Simulation summary

## orthorhombic lead indium tantalate (Pb2InTaO6) [Pmm2]
rev-vdW-DF2 results
formation energy per atom: -2.01 eV/atom

## trigonal Cd2SeTe [P3m1]
SCAN results
remark: doubtful: it includes the strain energy of another functional's geometry
formation energy per atom: -0.56 eV/atom

## hexagonal AuCuSn2 [P-6m2]
PBE results
formation energy per atom: -0.11 eV/atom

## hexagonal La2ScFeO6 [P-6m2]
PBE results
remark: not the ground state
formation energy per atom: -2.86 eV/atom

## monoclinic TaW3Ge2Si6 [Cm]
PBEsol results
formation energy per atom: -0.35 eV/atom

## rhombohedral In5SbAs4 [R3m]
LDA results
formation energy per atom: -0.18 eV/atom

## monoclinic AgPO2H2 [C2/m]
PBE+D4 results
formation energy per atom: -0.74 eV/atom

## MgPb2S2Se [P3m1]
revTPSS results
remark: doubtful: it includes the strain energy of another functional's geometry
formation energy per atom: -0.64 eV/atom